Computed values

1. Zn$_2$SbI (P3m1): PBE+D3(BJ) (remark: without LO-TO splitting) highest-frequency Γ mode without LO–TO splitting 208 1/cm
2. WMoS2Se2 (P-6m2), -2.4% biaxial strain in the (0001) plane: GFN1-xTB (tight binding) (remark: doubtful: it relaxed to a cell whose proportions differ from the given one's by over 8%; without LO-TO splitting) highest-frequency Γ mode without LO–TO splitting 452 1/cm
3. YGa$_5$N$_6$ (P2/m): PET-OMAD-S (machine-learned potential) (remark: without LO-TO splitting) highest-frequency Γ mode without LO–TO splitting 663 1/cm
4. CsReS$_4$ (I4$_1$/amd): DFT (PBEsol) (remark: without LO-TO splitting) highest-frequency Γ mode without LO–TO splitting 510 1/cm